Computed values

| formula | space group | method | net spin moment [μ_B/atom] |
|---|---|---|---|
| RbCePdTe3 | P21/m | r2SCAN+rVV10 | 0.0 |
| Nb9Co4Ge | I4/mcm, tetragonal | r2SCAN meta-GGA | 0.0 |
| CsFeSbCl6 | C2 | r2SCAN+U+rVV10 | 0.4 |
| Ni6OF11 | Amm2, orthorhombic | r2SCAN+U | 0.0 |